Calculated properties

Compound & Symmetry & Case & Functional & Remark & Surface energy [J m⁻²] & experimental value \\
\hline
WP2 & Cmc21 & (010) surface, 22.3 Å film & PET-OMAD-S (machine-learned potential) & - & 1.4 & - \\
zinc-blende gallium arsenide & F$\bar{4}$3m, no. 216 & (110) face, 14.3 Å film & PBE & - & 0.6 & surface energy = 0.86 J/m² (zinc-blende, (110) face) \\
MgAg & R-3m & (11-20) surface, 8.9 Å film & BLYP & doubtful: it includes the strain energy of another functional's geometry & 0.6 & - \\
HfTiN & Cmmm & (100) surface, 3.5 Å film & PBEsol & - & 2.3 & - \\
triclinic HfWO$_4$ (hafnium tungsten oxide) & P$\bar{1}$, no. 2 & (100) face, 10.0 Å film & r2SCAN & doubtful: it includes the strain energy of another functional's geometry & 2.0 & - \\
rock-salt BaSe & Fm-3m & (001) surface, 10.0 Å film & SevenNet-0 (machine-learned potential) & - & 0.2 & - \\
B1 zirconium nitride & - & (110) face, 11.4 Å film & PET-OMAD-S (machine-learned potential) & - & 2.8 & - \\
ilmenite-type zinc metastannate & R$\bar{3}$, no. 148 & (0001) face, 14.0 Å film & rigid-ion Morse (force field) & - & 0.9 & - \\
orthorhombic CaI$_2$ (calcium iodide) & Pnnm, no. 58 & (001) face, 9.1 Å film & r2SCAN & - & 0.3 & - \\
zinc-blende cadmium oxide & - & (110) face, 10.7 Å film & LDA & doubtful: it includes the strain energy of another functional's geometry & 0.9 & CdO (Fm-3m): mean surface energy = 0.5 J/m² (rough surface enthalpy from heat of dissolution of powder, heat of solution calorimetry) \\
FeB-type titanium monoboride & - & (001) face, 6.8 Å film & PBEsol & - & 3.4 & - \\
orthorhombic PdNiGe$_2$ (palladium nickel germanide) & Pmm2, no. 25 & (110) face, 4.8 Å film & r2SCAN & doubtful: it includes the strain energy of another functional's geometry & 0.8 & - \\
tetragonal strontium tungstate & - & (001) face, 11.8 Å film & PET-MAD-S 1.6 (machine-learned potential) & - & 0.5 & - \\
monoclinic SrSiN$_2$ & P2$_1$/c, no. 14 & (010) face, 3.6 Å film & PBEsol & - & 1.5 & - \\
D022 TaPd3 & I4/mmm & (100) surface, 7.9 Å film & EAM (force field) & - & 1.6 & - \\
rhombohedral Cd$_2$NF & R$\bar{3}$m, no. 166 & (11$\bar{2}$0) face, 6.9 Å film & PET-MAD-S 1.6 (machine-learned potential) & - & 1.1 & - \\
trigonal intermetallic MnCo$_2$ & P$\bar{3}$m1, no. 164 & (0001) face, 17.8 Å film & PBEsol & doubtful & 2.6 & - \\
orthorhombic Ta$_2$O$_5$ (tantalum pentoxide) & Cmmm, no. 65 & (010) face, 6.6 Å film & WC & doubtful: it includes the strain energy of another functional's geometry & 0.8 & - \\
tetragonal CaSeO$_4$ (calcium selenate) & I4$_1$/a, no. 88 & (001) face, 11.6 Å film & PBEsol & - & 0.4 & - \\
pyrite-type magnesium fluoride & - & (001) face, 9.9 Å film & PBEsol & - & 0.9 & - \\
vacancy-ordered double perovskite cesium hexachlorostannate & - & (110) face, 7.3 Å film & PBEsol & - & 0.1 & - \\
wurtzite aluminum nitride & P6$_3$mc, no. 186 & (10$\bar{1}$0) face, 16.2 Å film & PBE & doubtful: it includes the strain energy of another functional's geometry & 2.2 & - \\
RuAl & P213 & (001) surface, 7.1 Å film & PET-OMat-S (machine-learned potential) & - & 1.9 & - \\
monoclinic ordered W$_{0.5}$Mo$_{0.5}$Si$_2$ & C2/m, no. 12 & (100) face, 7.8 Å film & PBEsol & doubtful: it includes the strain energy of another functional's geometry & 2.7 & - \\
gamma′-Co$_3$Ti & - & (111) face, 4.1 Å film & PBE & doubtful: it includes the strain energy of another functional's geometry & 2.7 & - \\
D019 Co$_3$Nb & - & (0001) face, 6.2 Å film & MACE-MPA-0 (machine-learned potential) & - & 2.2 & - \\
hexagonal KSnAs (potassium tin arsenide) & P6$_3$mc, no. 186 & (10$\bar{1}$0) face, 14.2 Å film & r2SCAN & - & 0.6 & - \\
AgAl & R-3m & (10-11) surface, 5.1 Å film & PBE & - & 0.8 & - \\
rhombohedral intermetallic Nb$_2$WMo$_2$ & R$\bar{3}$m, no. 166 & (0001) face, 13.8 Å film & r2SCAN & doubtful: it includes the strain energy of another functional's geometry & 3.5 & - \\
CsCl-type ruthenium monosilicide & Pm$\bar{3}$m, no. 221 & (110) face, 8.3 Å film & PET-OMAD-S (machine-learned potential) & - & 1.8 & - \\
tetragonal LaAlO$_3$ (lanthanum aluminate) & I4/mcm, no. 140 & (100) face, 8.1 Å film & PBE & - & 1.2 & - \\
δ′-dititanium nitride & - & (100) face, 8.2 Å film & r2SCAN & - & 2.0 & - \\